First-principles data

When tetragonal strontium phosphide (Sr₃P₂) [I4̄2d] is calculated with r2SCAN+rVV10, the formation energy per atom is -1.27 eV atom⁻¹. When Sr3P2 (phase not stated) is measured, the formation enthalpy is -160.03 kcal/mol (298 K).
When Cs4MgI6 [Im-3m] is calculated with r2SCAN+rVV10, the formation energy per atom is -1.57 eV atom⁻¹.
We ran r2SCAN+rVV10 on tetragonal Al₂Pd₅Y [I4/mmm] and found that its formation energy per atom is -0.95 eV atom⁻¹.
We ran r2SCAN on Pt2B [P63/mmc] and found that its formation energy per atom is -0.19 eV atom⁻¹.
We ran r2SCAN+rVV10 on monoclinic Sc₅Se₈ [C2/m] and found that its formation energy per atom is -1.82 eV atom⁻¹.
We ran r2SCAN+U on orthorhombic BCrNi₂O₅ [Pbam] and found that its formation energy per atom is -2.01 eV atom⁻¹.
When åkermanite-type Ba₂CoGe₂O₇ is calculated with r2SCAN+U+rVV10, the formation energy per atom is -2.37 eV atom⁻¹.
We ran HSEsol on tetragonal ordered ZnTe₀.₅Se₀.₅ [P4̄m2] and found that its formation energy per atom is -0.70 eV atom⁻¹.